Computed values

monoclinic hafnium(IV) oxide [P2_1/c], (Al_{Hf}–Ba_{Hf}) defect complex
functional: PBE0
remark: the host may rearrange around Al_Hf–Ba_Hf(0); the host may rearrange around Al_Hf–Ba_Hf(-1)
(0/1-) level relative to the valence band maximum: 1.22 eV

1T-SnSeS, Va_{Se}
functional: DD-RSH-CAM
remark: further charges may be stable
(2+/1+) level relative to the valence band maximum: 1.18 eV
(2+/1+) level's depth below the conduction band minimum: 0.69 eV
(1+/0) level relative to the valence band maximum: 1.25 eV
(1+/0) level's depth below the conduction band minimum: 0.62 eV

CaCu2S2 [P-3m1], interstitial H
functional: HSE06 hybrid DFT
remark: further charges may be stable
(1+/1-) level relative to the valence band maximum: 1.02 eV
(1+/1-) level's depth below the conduction band minimum: 1.40 eV

CaCuSF [P4/nmm], S_{F}
functional: r²SCAN with HSE06 band edges
remark: further charges may be stable
(0/1-) level relative to the valence band maximum: 0.14 eV
(0/1-) level's depth below the conduction band minimum: 2.75 eV

ordered Ga0.25Al0.75N [Pmn2_1], N_{Ga}
functional: DD-RSH-CAM
(2+/1+) level relative to the valence band maximum: 1.61 eV
(2+/1+) level's depth below the conduction band minimum: 4.13 eV
(1+/0) level relative to the valence band maximum: 2.76 eV
(1+/0) level's depth below the conduction band minimum: 2.97 eV
(0/1-) level relative to the valence band maximum: 2.96 eV
(0/1-) level's depth below the conduction band minimum: 2.77 eV

YPSe3S [P-1], N_{S}
functional: r²SCAN+rVV10 with HSE06 band edges
(0/1-) level relative to the valence band maximum: 0.94 eV
(0/1-) level's depth below the conduction band minimum: 1.21 eV

ordered MgSe0.5S0.5 [R-3m], Va_{Se}
functional: HSE06 hybrid DFT
remark: further charges may be stable
(2+/1+) level relative to the valence band maximum: 2.03 eV
(2+/1+) level's depth below the conduction band minimum: 0.87 eV
(1+/0) level relative to the valence band maximum: 2.17 eV
(1+/0) level's depth below the conduction band minimum: 0.72 eV

Li4InAsO6 [C2], As on In's site
functional: HSE06 hybrid DFT
remark: further charges may be stable
(2+/0) level relative to the valence band maximum: 3.11 eV
(2+/0) level's depth below the conduction band minimum: 1.78 eV

HfZrO4 [Pc], La on Zr's site, an ordered alloy
functional: PBE0
(0/1-) level relative to the valence band maximum: 1.12 eV

ordered Hg0.5Cd0.25Zn0.25S [I-42m], In_{Cd}
functional: HSE06 hybrid DFT
(1+/0) level relative to the valence band maximum: 1.37 eV
(1+/0) level's depth below the conduction band minimum: 0.00 eV

BaCu6Ge2S8 [Pbcm], F_{S}, Wyck. 4d, x/a = 0.42, y/b = 0.77, z/c = 0.25
functional: HSE06 hybrid DFT
(1+/1-) level relative to the valence band maximum: 1.12 eV
(1+/1-) level's depth below the conduction band minimum: 0.97 eV

Be2PN3 [Cmc2_1], Li_{Be}
functional: DD-RSH-CAM
remark: further charges may be stable
(0/1-) level relative to the valence band maximum: 1.58 eV
(0/1-) level's depth below the conduction band minimum: 5.74 eV

Ba2GeTe2Se2 [P2_1/m], Va_{Ge}
functional: r²SCAN+rVV10 with HSE06 band edges
(2+/1+) level relative to the valence band maximum: 0.40 eV
(2+/1+) level's depth below the conduction band minimum: 1.16 eV
(1+/0) level relative to the valence band maximum: 0.57 eV
(1+/0) level's depth below the conduction band minimum: 0.99 eV
(0/2-) level relative to the valence band maximum: 1.02 eV
(0/2-) level's depth below the conduction band minimum: 0.53 eV

Lu2O2(O2) [C2/m], Va_{O}, 4i position, fractional coordinates 0.4, 0, 0.55
functional: DD-RSH-CAM
(0/1-) level relative to the valence band maximum: 4.06 eV
(0/1-) level's depth below the conduction band minimum: 3.48 eV
(1-/2-) level relative to the valence band maximum: 4.36 eV
(1-/2-) level's depth below the conduction band minimum: 3.17 eV
(2-/3-) level relative to the valence band maximum: 4.48 eV
(2-/3-) level's depth below the conduction band minimum: 3.06 eV

AgGa2AsSe2 [I-4m2], Gd_{Ag}
functional: HSE06 hybrid DFT
remark: further charges may be stable; 4f levels left out
(2+/1+) level relative to the valence band maximum: 0.87 eV
(2+/1+) level's depth below the conduction band minimum: 0.04 eV
(1+/0) level relative to the valence band maximum: 0.90 eV
(1+/0) level's depth below the conduction band minimum: 0.01 eV

CuPt-ordered InAs0.5P0.5, Fe_{In}, Wyckoff site 3a, x = 0, y = 0, z = 0.5
functional: r²SCAN+rVV10 with HSE06 band edges
(0/1-) level relative to the valence band maximum: 0.64 eV
(0/1-) level's depth below the conduction band minimum: 0.19 eV

BaHfF6 [Cmme], interstitial H
functional: DD-RSH-CAM
(1+/1-) level relative to the valence band maximum: 9.11 eV
(1+/1-) level's depth below the conduction band minimum: 4.15 eV

BiPS4 [Ibca], F on S's site, site 16f at 0.1 0.11 0.5
functional: HSE06 hybrid DFT
remark: further charges may be stable
(1+/1-) level relative to the valence band maximum: 2.19 eV
(1+/1-) level's depth below the conduction band minimum: 0.10 eV

zircon-type hafnium(IV) silicate, P_{Si}
functional: HSE06 hybrid DFT
remark: some electrons of P_Si(-3) may be the host's own
(1-/3-) level relative to the valence band maximum: 6.49 eV
(1-/3-) level's depth below the conduction band minimum: 0.75 eV

alpha-copper indium selenide, Va_{Cu}
functional: HSE06 hybrid DFT
(0/1-) level relative to the valence band maximum: 0.03 eV
(0/1-) level's depth below the conduction band minimum: 0.83 eV

SrAl2Se4 [Cccm], F on Se's site, site 8l at 0.24 0.92 0
functional: HSE06 hybrid DFT
remark: further charges may be stable
(1+/1-) level relative to the valence band maximum: 2.69 eV
(1+/1-) level's depth below the conduction band minimum: 1.41 eV

chalcopyrite MgSiAs2 [I-42d], Si on Mg's site
functional: DD-RSH-CAM
(2+/1+) level relative to the valence band maximum: 1.10 eV
(2+/1+) level's depth below the conduction band minimum: 0.82 eV
(1+/0) level relative to the valence band maximum: 1.36 eV
(1+/0) level's depth below the conduction band minimum: 0.56 eV

ZnGa4As4S [R3m], V on Zn's site
functional: HSE06 hybrid DFT
(1+/0) level relative to the valence band maximum: 0.26 eV
(1+/0) level's depth below the conduction band minimum: 1.16 eV

bismuth gallium telluride BiGaTe [Cm], Va_{Te}, Wyckoff site 2a, x = 0.78, y = 0, z = 0.21
functional: DD-RSH-CAM
(2+/0) level relative to the valence band maximum: 0.22 eV
(2+/0) level's depth below the conduction band minimum: 1.39 eV
(0/1-) level relative to the valence band maximum: 1.03 eV
(0/1-) level's depth below the conduction band minimum: 0.57 eV
(1-/2-) level relative to the valence band maximum: 1.43 eV
(1-/2-) level's depth below the conduction band minimum: 0.18 eV

zinc blende aluminium arsenide, (Si_{Al}–H_{i}) defect complex
functional: r2SCAN meta-GGA
(2+/0) level relative to the valence band maximum: 0.30 eV

CaTe2O5 [P2_1/c], Te_{i}
functional: HSE06 hybrid DFT
(4+/2+) level relative to the valence band maximum: 1.40 eV
(4+/2+) level's depth below the conduction band minimum: 3.32 eV
(2+/0) level relative to the valence band maximum: 2.22 eV
(2+/0) level's depth below the conduction band minimum: 2.49 eV
(0/1-) level relative to the valence band maximum: 2.71 eV
(0/1-) level's depth below the conduction band minimum: 2.01 eV

calcium indium phosphide CaIn2P2 [P6_3/mmc], C_{P}
functional: r²SCAN with HSE06 band edges
(0/1-) level relative to the valence band maximum: 0.01 eV
(0/1-) level's depth below the conduction band minimum: 1.11 eV

Ba2AlNbO6 [Fm-3m], F on O's site
functional: HSE06 hybrid DFT
remark: further charges may be stable
(1+/0) level relative to the valence band maximum: 3.78 eV
(1+/0) level's depth below the conduction band minimum: 0.71 eV

Ge(TeO3)2 [P2_1/c], O_{i}
functional: r²SCAN with HSE06 band edges
remark: further charges may be stable
(1+/0) level relative to the valence band maximum: 1.03 eV
(1+/0) level's depth below the conduction band minimum: 4.35 eV
(0/2-) level relative to the valence band maximum: 3.25 eV
(0/2-) level's depth below the conduction band minimum: 2.13 eV

4H-SiC [P63mc], C on Si's site next to interstitial C
functional: HSE06 hybrid DFT
(2+/1+) level relative to the valence band maximum: 1.16 eV
(2+/1+) level's depth below the conduction band minimum: 1.98 eV
(1+/0) level relative to the valence band maximum: 1.61 eV
(1+/0) level's depth below the conduction band minimum: 1.53 eV
(0/1-) level relative to the valence band maximum: 2.68 eV
(0/1-) level's depth below the conduction band minimum: 0.46 eV

bixbyite diindium trioxide, S_{O}
functional: r2SCAN meta-GGA
remark: the host may rearrange around S_O(+6); S_O(+6) may not be converged; the host may rearrange around S_O(+4); S_O(+4) may not be converged
(6+/4+) level relative to the valence band maximum: -0.13 eV

CuAu-ordered In0.5Ga0.5P [P-4m2], Cr_{Ga}
functional: r²SCAN with HSE06 band edges
(1+/0) level relative to the valence band maximum: 0.31 eV
(1+/0) level's depth below the conduction band minimum: 1.44 eV
(0/1-) level relative to the valence band maximum: 0.96 eV
(0/1-) level's depth below the conduction band minimum: 0.79 eV